Computed values

amorphous Al2SiO5, one H2 molecule, at one cell's bottleneck, in a ring of 3 Al, 3 Si and 6 O atoms, centred 1.82 Å from the nearest atom of the undisturbed glass, closest contact H to O 2.24 Å / r2SCAN+rVV10 (remark: a learned potential made the glass; bonds of the glass change) / jump length across the barrier: 5.9 Å / Δr_max of the glass atoms (initial to final state of the jump): 0.3 Å / barrier height of that single hop above the higher of its two minima, at coarser numerical settings: 0.90 eV / hopping barrier for that one jump from its deeper minimum, using coarser settings: 1.27 eV
amorphous hydrogenated silicon carbonitride (a-SiCN:H) containing 39 at.% hydrogen (Si₃₆N₂₂C₂₈H₅₄ model), one NO molecule, diffusion bottleneck in a single cell, its center 1.97 Å from the closest atom of the guest-free glass, closest contact d(N–H) = 2.09 Å / r2SCAN+rVV10 (remark: the glass is a bond-switching model; the search can miss sites where the gas takes an electron or reacts) / jump length across the barrier: 1.7 Å / Δr_max of the glass atoms (initial to final state of the jump): 0.5 Å / barrier height of that single hop above the higher of its two minima, at coarser numerical settings: 0.10 eV / hopping barrier for that one jump from its deeper minimum, using coarser settings: 0.14 eV
P-doped silica glass (PSG, atomic P/Si = 1/8, Si₃₂P₄O₇₄ supercell), one CO molecule, one amorphous cell, at the diffusion path's bottleneck, nearest atom 2.21 Å from its center in the gas-free matrix, minimum penetrant–matrix distance O–O 2.53 Å / r2SCAN+rVV10 (remark: the glass is a bond-switching model) / jump length across the barrier: 7.5 Å / Δr_max of the glass atoms (initial to final state of the jump): 0.1 Å / barrier height of that single hop above the higher of its two minima, at coarser numerical settings: 1.03 eV / hopping barrier for that one jump from its deeper minimum, using coarser settings: 1.07 eV
methyl-terminated OSG (SiCOH) with Me/Si = 1.0 (Si₂₂C₂₂O₃₃H₆₆ cell), one H2O molecule, one amorphous cell, at the diffusion path's bottleneck, nearest atom 1.9 Å from its center in the gas-free matrix, minimum penetrant–matrix distance H–H 1.97 Å / r2SCAN+rVV10 (remark: the glass is a bond-switching model; a lower path may be missing) / jump length across the barrier: 1.6 Å / Δr_max of the glass atoms (initial to final state of the jump): 0.4 Å / barrier height of that single hop above the higher of its two minima, at coarser numerical settings: 0.03 eV / hopping barrier for that one jump from its deeper minimum, using coarser settings: 0.04 eV
Si₄O₅N₂ with an amorphous structure, one Kr atom, diffusion bottleneck of a single cell, in an Si8N3O5 ring, centered 1.86 Å from the closest atom of the guest-free glass, closest contact d(Kr–O) = 2.57 Å / r2SCAN+rVV10 (remark: a learned potential made the glass) / jump length across the barrier: 6.9 Å / Δr_max of the glass atoms (initial to final state of the jump): 0.2 Å / barrier height of that single hop above the higher of its two minima, at coarser numerical settings: 1.71 eV / hopping barrier for that one jump from its deeper minimum, using coarser settings: 1.86 eV
SiO₂ (amorphous, Si:OH = 6:1, model formula Si₃₆O₇₅H₆), one HF molecule, at the bottleneck of one simulation cell, within a ring of 9 Si and 9 O, centered 2.63 Å from the nearest atom of the unperturbed glass, shortest contact H···O 1.72 Å / r2SCAN+rVV10 (remark: the glass is a bond-switching model; a lower path may be missing) / jump length across the barrier: 3.0 Å / Δr_max of the glass atoms (initial to final state of the jump): 0.2 Å / barrier height of that single hop above the higher of its two minima, at coarser numerical settings: 0.03 eV / hopping barrier for that one jump from its deeper minimum, using coarser settings: 0.06 eV
porous carbon-doped oxide (SiCOH) with a methyl-to-silicon ratio of 2:3 (Si₂₇C₁₈O₄₅H₅₄ supercell), one H2O molecule, one amorphous cell, at the diffusion path's bottleneck, nearest atom 2.62 Å from its center in the gas-free matrix, minimum penetrant–matrix distance H–H 2.50 Å / r2SCAN+rVV10 (remark: the glass is a bond-switching model; one of the path's saddles is unconfirmed, so the barrier may be too low) / jump length across the barrier: 3.1 Å / Δr_max of the glass atoms (initial to final state of the jump): 0.2 Å / barrier height of that single hop above the higher of its two minima, at coarser numerical settings: 0.01 eV / hopping barrier for that one jump from its deeper minimum, using coarser settings: 0.13 eV
InGaZnO₄ with an amorphous structure, one He atom, bottleneck in one cell, ring of 3 Ga + 2 In + 1 Zn + 6 O, center 1.22 Å from the closest atom of the pristine glass, closest contact d(He–O) = 2.02 Å / r2SCAN+rVV10 (remark: a learned potential made the glass; bonds of the glass change) / jump length across the barrier: 2.9 Å / Δr_max of the glass atoms (initial to final state of the jump): 0.1 Å / barrier height of that single hop above the higher of its two minima, at coarser numerical settings: 0.54 eV / hopping barrier for that one jump from its deeper minimum, using coarser settings: 0.85 eV
SiO₂ with an amorphous structure, one CO molecule, single-cell bottleneck, ring: 8 Si + 8 O, centre to nearest atom of unperturbed glass: 2.08 Å, shortest contact: O–O 2.57 Å / r2SCAN+rVV10 (remark: a learned potential made the glass) / jump length across the barrier: 6.0 Å / Δr_max of the glass atoms (initial to final state of the jump): 0.3 Å / barrier height of that single hop above the higher of its two minima, at coarser numerical settings: 0.71 eV / hopping barrier for that one jump from its deeper minimum, using coarser settings: 1.18 eV
amorphous carbon hydrogenated to 36 at.% H (model composition C₉₆H₅₄), one Kr atom, diffusion bottleneck in a single cell, its center 1.49 Å from the closest atom of the guest-free glass, closest contact d(Kr–H) = 1.94 Å / r2SCAN+rVV10 (remark: the glass is a bond-switching model) / jump length across the barrier: 6.9 Å / Δr_max of the glass atoms (initial to final state of the jump): 0.4 Å / barrier height of that single hop above the higher of its two minima, at coarser numerical settings: 3.67 eV / hopping barrier for that one jump from its deeper minimum, using coarser settings: 4.63 eV
organosilicate glass (SiCOH) with CH2 as a quarter of its bridges (modelled as Si32C16O48H32), one Ne atom, at one cell's bottleneck, in a ring of 8 Si, 2 C and 6 O atoms, centred 1.51 Å from the nearest atom of the undisturbed glass, closest contact Ne to H 2.34 Å / r2SCAN+rVV10 (remark: the glass is a bond-switching model) / jump length across the barrier: 7.5 Å / Δr_max of the glass atoms (initial to final state of the jump): 0.1 Å / barrier height of that single hop above the higher of its two minima, at coarser numerical settings: 0.30 eV / hopping barrier for that one jump from its deeper minimum, using coarser settings: 0.31 eV
HfSiO₄ with an amorphous structure, one H2O molecule, diffusion bottleneck in a single cell, its center 1.37 Å from the closest atom of the guest-free glass, closest contact d(H–O) = 1.70 Å / r2SCAN+rVV10 (remark: a learned potential made the glass; bonds of the glass change; for the intact gas, which may also react with the glass; the barrier is only a lower bound for its path) / jump length across the barrier: 1.1 Å / Δr_max of the glass atoms (initial to final state of the jump): 0.9 Å / barrier height of that single hop above the higher of its two minima, at coarser numerical settings: 0.14 eV / hopping barrier for that one jump from its deeper minimum, using coarser settings: 0.30 eV
amorphous SiOCN containing 11 atomic percent hydrogen (modeled as Si₄₀O₄₀N₁₈C₁₀H₁₄), one Kr atom, at the diffusion bottleneck of one supercell, ring containing 9 Si, 6 N and 3 O, centred 1.64 Å from the nearest atom of the undistorted network, closest approach Kr···H 2.42 Å / r2SCAN+rVV10 (remark: the glass is a bond-switching model) / jump length across the barrier: 5.3 Å / Δr_max of the glass atoms (initial to final state of the jump): 0.2 Å / barrier height of that single hop above the higher of its two minima, at coarser numerical settings: 1.25 eV / hopping barrier for that one jump from its deeper minimum, using coarser settings: 1.88 eV
BPSG dielectric containing three boron and two phosphorus atoms per 14 silicon atoms (represented by Si₂₈B₆P₄O₇₅), one He atom, bottleneck in one cell, ring of 7 Si + 1 B + 3 P + 11 O, center 2.42 Å from the closest atom of the pristine glass, closest contact d(He–O) = 2.48 Å / r2SCAN+rVV10 (remark: the glass is a bond-switching model) / jump length across the barrier: 4.0 Å / Δr_max of the glass atoms (initial to final state of the jump): 0.2 Å / barrier height of that single hop above the higher of its two minima, at coarser numerical settings: 0.09 eV / hopping barrier for that one jump from its deeper minimum, using coarser settings: 0.15 eV
OSG (SiCOH) with one methyl group per three Si atoms (modeled as Si₃₀C₁₀O₅₅H₃₀), one NH3 molecule, diffusion bottleneck in a single cell, its center 1.25 Å from the closest atom of the guest-free glass, closest contact d(H–O) = 2.10 Å / r2SCAN+rVV10 (remark: the glass is a bond-switching model; a lower path may be missing) / jump length across the barrier: 5.5 Å / Δr_max of the glass atoms (initial to final state of the jump): 1.5 Å / barrier height of that single hop above the higher of its two minima, at coarser numerical settings: 0.22 eV / hopping barrier for that one jump from its deeper minimum, using coarser settings: 0.75 eV
HfO₂ with an amorphous structure, one Ar atom, at the bottleneck of one simulation cell, within a ring of 5 Hf and 5 O, centered 1.59 Å from the nearest atom of the unperturbed glass, shortest contact Ar···O 2.48 Å / r2SCAN+rVV10 (remark: a learned potential made the glass; bonds of the glass change; a lower path may be missing) / jump length across the barrier: 2.1 Å / Δr_max of the glass atoms (initial to final state of the jump): 2.4 Å / barrier height of that single hop above the higher of its two minima, at coarser numerical settings: 1.10 eV / hopping barrier for that one jump from its deeper minimum, using coarser settings: 1.92 eV
Nb₂O₅ with an amorphous structure, one He atom, at the bottleneck of one simulation cell, within a ring of 6 Nb and 6 O, centered 2.08 Å from the nearest atom of the unperturbed glass, shortest contact He···O 2.35 Å / r2SCAN+rVV10 (remark: a learned potential made the glass) / jump length across the barrier: 4.2 Å / Δr_max of the glass atoms (initial to final state of the jump): 0.2 Å / barrier height of that single hop above the higher of its two minima, at coarser numerical settings: 0.11 eV / hopping barrier for that one jump from its deeper minimum, using coarser settings: 0.19 eV
Al₂O₃ with an amorphous structure, one Ar atom, at the bottleneck of one simulation cell, within a ring of 5 Al and 5 O, centered 1.87 Å from the nearest atom of the unperturbed glass, shortest contact Ar···O 2.41 Å / r2SCAN+rVV10 (remark: a learned potential made the glass; bonds of the glass change) / jump length across the barrier: 4.9 Å / Δr_max of the glass atoms (initial to final state of the jump): 0.8 Å / barrier height of that single hop above the higher of its two minima, at coarser numerical settings: 1.02 eV / hopping barrier for that one jump from its deeper minimum, using coarser settings: 4.10 eV
a-SiC:H with 42 at.% H (modeled as Si₄₀C₄₄H₆₀), one Ar atom, diffusion bottleneck in a single cell, its center 0.98 Å from the closest atom of the guest-free glass, closest contact d(Ar–H) = 2.23 Å / r2SCAN+rVV10 (remark: the glass is a bond-switching model; the top is approximate, as no saddle converged) / jump length across the barrier: 6.7 Å / Δr_max of the glass atoms (initial to final state of the jump): 0.6 Å / barrier height of that single hop above the higher of its two minima, at coarser numerical settings: 1.43 eV / hopping barrier for that one jump from its deeper minimum, using coarser settings: 2.51 eV
amorphous fluorinated silicon oxide (SiOF) with 7 at.% fluorine (simulation cell Si₃₆F₈O₆₈), one HCl molecule, diffusion bottleneck in a single cell, its center 2.53 Å from the closest atom of the guest-free glass, closest contact d(H–F) = 1.75 Å / r2SCAN+rVV10 (remark: the glass is a bond-switching model) / jump length across the barrier: 4.0 Å / Δr_max of the glass atoms (initial to final state of the jump): 0.6 Å / barrier height of that single hop above the higher of its two minima, at coarser numerical settings: 0.18 eV / hopping barrier for that one jump from its deeper minimum, using coarser settings: 0.39 eV
H₁₂Si₁₀₈ model of a-Si:H with 10% H, one CO molecule, one simulation cell's bottleneck, ring of 11 Si atoms, centered 1.27 Å from the closest atom of the pristine glass, closest contact C···H = 2.22 Å / r2SCAN+rVV10 (remark: a learned potential made the glass; for the intact gas, which may also react with the glass; the gas is partly an ion, which semilocal DFT favours) / jump length across the barrier: 1.9 Å / Δr_max of the glass atoms (initial to final state of the jump): 0.6 Å / barrier height of that single hop above the higher of its two minima, at coarser numerical settings: 0.09 eV / hopping barrier for that one jump from its deeper minimum, using coarser settings: 0.65 eV
hydrogenated silicon nitride glass (SiN:H, H atomic fraction 20%) represented by Si₄₄N₆₂H₂₆, one He atom, bottleneck in one glass cell, ring composition 9 Si + 9 N, center-to-nearest-atom distance 1.5 Å in the unperturbed host, shortest contact r(He···H) = 1.73 Å / r2SCAN+rVV10 (remark: the glass is a bond-switching model) / jump length across the barrier: 4.4 Å / Δr_max of the glass atoms (initial to final state of the jump): 0.1 Å / barrier height of that single hop above the higher of its two minima, at coarser numerical settings: 0.35 eV / hopping barrier for that one jump from its deeper minimum, using coarser settings: 0.45 eV
amorphous GeS2, one H2 molecule, at one cell's bottleneck, centred 2.47 Å from the nearest atom of the undisturbed glass, closest contact H to S 2.48 Å / r2SCAN+rVV10 (remark: a learned potential made the glass) / jump length across the barrier: 4.2 Å / Δr_max of the glass atoms (initial to final state of the jump): 0.2 Å / barrier height of that single hop above the higher of its two minima, at coarser numerical settings: 0.22 eV / hopping barrier for that one jump from its deeper minimum, using coarser settings: 0.26 eV
Ta₂O₅ with an amorphous structure, one Ar atom, at the bottleneck of one simulation cell, within a ring of 5 Ta and 5 O, centered 1.9 Å from the nearest atom of the unperturbed glass, shortest contact Ar···O 2.65 Å / r2SCAN+rVV10 (remark: a learned potential made the glass) / jump length across the barrier: 5.6 Å / Δr_max of the glass atoms (initial to final state of the jump): 0.2 Å / barrier height of that single hop above the higher of its two minima, at coarser numerical settings: 1.04 eV / hopping barrier for that one jump from its deeper minimum, using coarser settings: 1.51 eV
amorphous Si3N4, one Ne atom, at one cell's bottleneck, in a ring of 5 Si and 5 N atoms, centred 1.69 Å from the nearest atom of the undisturbed glass, closest contact Ne to N 2.07 Å / r2SCAN+rVV10 (remark: a learned potential made the glass) / jump length across the barrier: 4.1 Å / Δr_max of the glass atoms (initial to final state of the jump): 0.3 Å / barrier height of that single hop above the higher of its two minima, at coarser numerical settings: 1.14 eV / hopping barrier for that one jump from its deeper minimum, using coarser settings: 2.13 eV